Formula	Symmetry	Theory	Bulk modulus [GPa]
Ag2CdSiSe2Te2	Pm	PET-OMat-S (machine-learned potential)	41